Simulation summary

compound & symmetry & functional & atomic volume [A^3/atom] \\
\hline
orthorhombic AgInBaSSe$_2$ & #63 & DFT (PBEsol) & 24.3 \\